Task: estimate the r2SCAN+rVV10//rev-vdW-DF2 result for HCOOH(a) → HCOO(a) + H(a) on the Ir(111) surface with a preadsorbed fluorine density of 11.6 atoms/nm² (1.03 nm² cell) (remark: not checked against measurements).
Answer: reaction energy (each species adsorbed separately) -0.21 eV

Task: estimate the PBEsol + harmonic transition-state theory on rescaled r2SCAN geometries and vibrations result for phosphorus diffusing interstitially in TiAl (P4/mmm) (in the fastest direction, along [001], under 1 bar each of PH3 and H2, as if the solution stayed dilute and no compound formed) (remark: not checked against measurements; run without spin, though r2SCAN would give the crystal moments).
Answer: log10 of the permeability in atoms/(m s) (100 °C) -6.7, log10 of the permeability in atoms/(m s) (400 °C) 6.8 and log10 of the permeability in atoms/(m s) (800 °C) 13.2

Task: estimate the transition-state theory on rev-vdW-DF2//r2SCAN+rVV10 result for the reaction N-H* + HfCpCl3 → N-Hf(C5H5)Cl2* + HCl (HfCpCl3 = trichloro(cyclopentadienyl)hafnium) on amorphous Si3N4 surface with 4.3 NH2 nm⁻² and 4.3 NH nm⁻² (1.16 nm² cell, gas at 10 Pa) (remark: this method missed its lab check on sticking probabilities; its edge-sharing tetrahedra may be unusually reactive; one patch of a glass that a learned potential made; the adsorbed by-product has given its proton to another atom; the slab has a lower form).
Answer: log10 of the reverse rate constant in s⁻¹ (250 °C) 11.4

Task: estimate the HSE06-D3(BJ)//r2SCAN+rVV10 with a ωB97M-V cluster correction result for the reaction GeH3SiH3(g) + H* → SiH3* + GeH4(g) (exchange with a surface group; the two bonds swap partners) at a surface Ge atom next to Ge on (2×1) phase of H-capped Si(001) (2.36 nm² cell) (remark: not checked against measurements).
Answer: activation barrier (from the adsorbed state) 2.65 eV, transition-state energy (relative to the separated reactants) 2.16 eV, reverse barrier (from the adsorbed products) 2.74 eV and overall barrier (largest rise from any state to a later one, desorption included) 2.65 eV

Task: estimate the r2SCAN meta-GGA result for Y-substituted wurtzite Al0.75Sc0.25N (8.33% cation-site substitution) ((0001) film at +1% biaxial strain, one quasi-random Al32Sc12Y4N48 cell) (remark: the same calculation in r2SCAN+rVV10 missed its lab check).
Answer: optical permittivity perpendicular to c 5.03 and optical permittivity along c 5.23

Q: What does LAK on r2SCAN geometries give for a Ga atom (bonded to 4 O; 3.61 Å from the defect) at an O vacancy holding one H (charge -1; as H on metal; the missing O was bonded to 1 In and 2 Ga; nearest metals Ga at 1.5 Å, Ga at 1.7 Å, In at 2.7 Å, Zn at 3.1 Å and In at 3.5 Å) in In-Ga-Zn oxide (amorphous, 1:3:2 metal atomic ratio) (remark: such values missed their lab check; a learned potential made the glass; metals trap two of the electrons, and in HSE06 such forms are almost never as stable as charge +1)?
A: The quadrupole coupling C_Q of ⁷¹Ga is 17.1 MHz.

Task: estimate the rev-vdW-DF2 result for the reaction cyclo[CH2CH2CH2CHCHCH]* → chd* + H* on Mo(111) (chd: 1,3-cyclohexadiene) (remark: not checked against measurements).
Answer: reaction energy (each species adsorbed separately) -0.42 eV

Task: estimate the r2SCAN+rVV10 result for Mg and Mo co-doped wurtzite GaN (12.5% and 4.17% of cation sites, respectively) (stress-free, one quasi-random Ga40Mg6Mo2N48 cell, single domain).
Answer: clamped-ion piezoelectric constant e33 -0.80 C/m², internal-strain part of the piezoelectric constant e33 1.79 C/m² and clamped-ion elastic constant C33 426 GPa

Task: estimate the LAK on r2SCAN geometries result for an In atom (neighbours O at 2.12, 2.19, 2.20, 2.20, 2.24 and 2.33 Å; nearest metal Zn at 2.96 Å; 4.71 Å from the defect) at an O vacancy holding two H (charge +1; as two H on metals; the missing O was bonded to 4 Zn; nearest metals Zn at 1.7 Å, Zn at 2.0 Å, Zn at 2.5 Å, Zn at 3.2 Å and Zn at 3.5 Å) in a-InZnO (In:Zn = 1:3) (remark: a learned potential made the glass; the structure isn't a minimum in HSE06; this form is never the stable one in HSE06).
Answer: net s spin on the atom (in its PAW sphere) -0.001 electrons, net p spin on the atom (in its PAW sphere) -0.001 electrons and net d spin on the atom (in its PAW sphere) 0.000 electrons

Q: What does optB88-vdW//rev-vdW-DF2 give for Al(iPr-amd)(CH3)2 adsorbed on Cu(111) (iPr-amd: N,N'-diisopropylacetamidinate) (remark: the same calculation in rev-vdW-DF2 missed its lab check)?
A: The adsorption energy (negative if bound) is -1.18 eV and the formation energy (against Al(s), CH4(g), NH3(g) and H2(g)) is 5.18 eV.

Task: estimate the PBEsol (partly with r2SCAN force constants) + T-matrix and Boltzmann transport result for zinc-site vanadium in ZnInGaO4 (R3m) (ordered model, charge +3, no free-carrier scattering, 1e20 defects/cm³) (remark: the same calculation in r2SCAN missed its lab check on dopants that give free carriers; the defect's scattering is probably a little low; the real, disordered material conducts heat much less well).
Answer: mean phonon-defect scattering rate from the force-constant change alone (0.5 THz) 0.097 ns⁻¹, mean phonon-defect scattering rate from the force-constant change alone (1 THz) 1.7 ns⁻¹, mean phonon-defect scattering rate from the force-constant change alone (1.5 THz) 12 ns⁻¹, mean phonon-defect scattering rate from the force-constant change alone (2 THz) 140 ns⁻¹, mean phonon-defect scattering rate from the force-constant change alone (3 THz) 76 ns⁻¹ and mean phonon-defect scattering rate from the force-constant change alone (4 THz) 110 ns⁻¹

Q: What does scalar-relativistic r2SCAN give for the isolated neutral O–Ca diatomic system (lowest electronic state found, spin-unrestricted)?
A: The expectation value of S² (0.8 Å apart) is 0.19, the expectation value of S² (0.9 Å apart) is 0.00, the expectation value of S² (1 Å apart) is 0.00, the expectation value of S² (1.1 Å apart) is 0.00, the expectation value of S² (1.2 Å apart) is 0.00 and the expectation value of S² (1.3 Å apart) is 0.00.

Q: What does PBEsol on r2SCAN+rVV10 geometries give for the Sr5Ti4O13 member of the Ruddlesden-Popper homologous series ((001) film clamped to the lattice of SrVO3, space group Ccce, the ideal Ruddlesden-Popper cell's axes a ≤ b) (remark: not checked against measurements)?
A: The mean Born effective charge of O along a is -3.21 e, the mean Born effective charge of O along b is -3.21 e and the mean Born effective charge of O along c is -2.91 e.

Task: estimate the r2SCAN+rVV10//rev-vdW-DF2 result for CH2CCHC adsorbed on CoSi2(110) exposing both Co and Si atoms (remark: the same calculation in rev-vdW-DF2 missed its lab check).
Answer: formation energy (against CH4(g) and H2(g)) 5.11 eV

Task: estimate the RPBE + harmonic transition-state theory on rescaled r2SCAN geometries and vibrations result for fluorine diffusing interstitially in Mo3Al (Pm-3n) (under 1 bar of F2, as if the solution stayed dilute and no compound formed) (remark: not checked against measurements).
Answer: log10 of the permeability in atoms/(m s) (100 °C) -7.8, log10 of the permeability in atoms/(m s) (400 °C) 3.7 and log10 of the permeability in atoms/(m s) (800 °C) 9.0

Task: estimate the DFT-LDA result for polar orthorhombic (Pca21) HfO2 with Ce on 6.25% of the cation sites ((111) film at -3% biaxial strain, one quasi-random Hf30Ce2O64 cell, uniform polarization reversal with the polar and spacer layers swapping roles) (remark: not checked against measurements).
Answer: switching barrier 30.4 meV per formula unit, energy of the reversed state relative to the start, with the dopants left in place 0.0 meV per formula unit and spontaneous polarization (half the charge switched along c) 57.8 μC/cm²

Q: What does HSE06-D3(BJ)//r2SCAN+rVV10 give for the reaction NH2* + EtOH → OEt* + NH3 (EtOH = ethanol) on NH2/NH3-terminated AlN(0001), with NH2 on 3/4 and NH3 on 1/4 of the topmost Al atoms (1.00 nm² cell) (remark: not checked against measurements; the polar slab has an unscreened field)?
A: The reaction energy (from the separated reactants to the separated products) is -0.53 eV.

Q: What does transition-state theory on optB88-vdW//r2SCAN+rVV10 give for bis(cyclopentadienyl)dimethylhafnium adsorbed on a full inhibitor layer of butanal (bound by butanal → C4H7O* + ½ H2; 4.0 per nm²) on pristine W(110) (1.48 nm² cell) (remark: not checked against measurements; with estimated vibrations)?
A: The log10 of the rate constant of molecular desorption in s⁻¹ (150 °C) is 11.4 and the log10 of the rate constant of molecular desorption in s⁻¹ (250 °C) is 12.7.

Task: estimate the LAK on r2SCAN geometries result for an In atom (neighbours O at 2.00, 2.06, 2.08 and 2.12 Å; nearest metal Ga at 3.15 Å; 2.1 Å from the defect) at an O vacancy (charge +2; the missing O was bonded to 3 In and 1 Zn; nearest metals In at 2.1 Å, Zn at 2.1 Å, In at 2.3 Å, In at 2.7 Å and In at 3.3 Å) in In-Ga-Zn oxide (amorphous, 2:1:2 metal atomic ratio) (remark: such values missed their lab check, which had only other elements; a learned potential made the glass).
Answer: quadrupole coupling C_Q of ¹¹⁵In -293 MHz and field-gradient asymmetry η 0.75

Task: estimate the HSE06 hybrid DFT result for interstitial H near the interface of amorphous Al2O3 on amorphous InGa3Zn2O8 (0.9 Å into the amorphous InGa3Zn2O8 from interface 1, bonded to 1 O at charge +1, bonded to 1 Ga + 1 Zn at charge -1) (remark: one site in one model).
Answer: net spin moment (charge state +1) 0.00 μB, length of the H atom's shortest bond, to O (charge state +1) 0.961 Å and intrinsic atomic orbital (IAO) charge of the H atom (charge state +1) 0.36 e

Q: What does scalar-relativistic r2SCAN give for an isolated pair of neutral Nb and Hg atoms (lowest electronic state found, relative to the separate atoms) (remark: not checked against measurements)?
A: The interaction energy (2.4 Å apart) is 0.203 eV, the interaction energy (2.6 Å apart) is -0.283 eV and the interaction energy (2.8 Å apart) is -0.429 eV.

Q: What does scalar-relativistic MP2 give for an isolated pair of neutral Li and Ag atoms (lowest electronic state found, relative to the separate atoms) (remark: not checked against measurements)?
A: The interaction energy (0.35 Å apart) is 832.2 eV, the interaction energy (0.4 Å apart) is 583.4 eV, the interaction energy (0.45 Å apart) is 419.5 eV, the interaction energy (0.5 Å apart) is 309.4 eV, the interaction energy (0.6 Å apart) is 179.6 eV and the interaction energy (0.7 Å apart) is 110.2 eV.

Task: estimate the ωB97M-V//ωB97X-D3(BJ) result for gas-phase fragmentation of the Zr(O)H⁻ anion to O⁻ and neutral ZrH (remark: not checked against measurements; unsure, as CCSD(T) disagrees; a ground state's spin is unsure).
Answer: dissociation energy at 0 K 7.58 eV

Task: estimate the r2SCAN on HSE06 geometries result for N on Ga's site in wurtzite GaN (P63mc) (charge -1, spin 1/2, about Cs symmetry, nucleus: Ga with 4 N at 1.85 to 1.97 Å, 3.65 Å from the atom with the most spin, mean of 2 alike) (remark: the isotropic part lacks core polarization; in a test radical the isotropic part was over 25% off the all-electron value).
Answer: isotropic ⁶⁹Ga hyperfine coupling a -12.5 MHz and axial ⁶⁹Ga hyperfine coupling b (A∥ = a + 2b) -0.43 MHz

Task: estimate the rev-vdW-DF2//r2SCAN+rVV10 result for the removal of one surface atom as SiBr2(g) on Br adsorbed on clean Si(100)-p(2×2) with tilted dimers, 1.7 atoms/nm² (1.18 nm² cell) (remark: not checked against measurements; an upper bound).
Answer: removal energy (at the easiest site found, with any ligands taken from the surface) 4.85 eV

Q: What does rev-vdW-DF2 give for an adlayer of atomic O on Si-terminated IrSi(011) (axes b < a < c) (1.57 nm² cell) (remark: not checked against measurements; lies above a mixture of thinner and denser layers in rev-vdW-DF2)?
A: The mean formation energy per adsorbate (2.5 per nm², against O2(g)) is -2.27 eV.

Task: estimate the ωB97M-V//r2SCAN+rVV10 result for the reaction C2H5O* → C2H4 + OH* at a full inhibitor layer of ethanol (bound by EtOH + OH* → C2H5O* + H2O; 3.4 per nm²) on amorphous MoO3 with 4.1 OH per nm² (a model of molybdenum's native oxide) (1.46 nm² cell) (remark: r2SCAN+rVV10 missed its lab check on layers' densities and losses; one patch of a glass that a learned potential made).
Answer: reaction energy (to the separated products) 0.96 eV

Q: What does LAK on r2SCAN geometries give for an O atom (bonded to 3 In and 1 Ga; 3.52 Å from the defect) at interstitial H (charge -1; as H on metal; nearest metals Zn at 1.8 Å, In at 1.8 Å, In at 2.8 Å, Ga at 2.9 Å and In at 3.0 Å) in In-Ga-Zn oxide (amorphous, 4:1:1 metal atomic ratio) (remark: such values missed their lab check; a learned potential made the glass; usually not the lowest form at this charge)?
A: The quadrupole coupling C_Q of ¹⁷O is 3.72 MHz.

Task: estimate the scalar-relativistic r2SCAN result for the isolated neutral Be–Os diatomic system (lowest electronic state found, spin-unrestricted).
Answer: expectation value of S² (0.15 Å apart) 0.00, expectation value of S² (0.2 Å apart) 0.00, expectation value of S² (0.25 Å apart) 0.00, expectation value of S² (0.3 Å apart) 0.00, expectation value of S² (0.35 Å apart) 0.00 and expectation value of S² (0.4 Å apart) 0.00

Q: What does r2SCAN with semicore states give for an O atom (bonded to 4 In at 2.12 to 2.19 Å) in In-Ga-Zn oxide (amorphous, 5:1:3 metal atomic ratio) (defect-free, quenched sample 4) (remark: such values missed their lab check; a learned potential made the glass)?
A: The quadrupole coupling C_Q of ¹⁷O is 2.60 MHz.

Q: What does r2SCAN ΔSCF on r2SCAN+rVV10 geometries give for a Cl atom (bonded to Si of the surface) of reacted BCl3 (split into CH3BCl2 (with CH3 from the slab, with no bond to the surface) and Cl (on Si)) on amorphous SiO2 surface at a coverage of 4.1 Si-CH3 groups per nm² (coverage 0.69 per nm²) (remark: its lab check passed, but had no case like this; one small patch, and a learned potential made the glass; other products may be lower)?
A: The core-level Cl 2p3/2 binding energy (from the vacuum level of the adsorbate-free surface, calibrated to one measured line) is 204.89 eV.

Q: What does LAK on r2SCAN geometries give for 3C-SiC (F-43m) with Bi on 3.7% of the C sites (1.8×10²¹ cm⁻³) (periodic array of neutral dopants, at the undoped r2SCAN lattice, no spin-orbit coupling) (remark: not checked against measurements; the valence band edge is ill-defined)?
A: The theoretical mean energy of the Bi p level in the gap (above the valence band edge) is 0.43 eV, the theoretical bottom of the Bi p level in the gap (above the valence band edge) is -0.72 eV, the theoretical top of the Bi p level in the gap (above the valence band edge) is 1.07 eV, the filling of the Bi p level in the gap is 100 % and the share on Bi of the Bi p level in the gap is 31 %.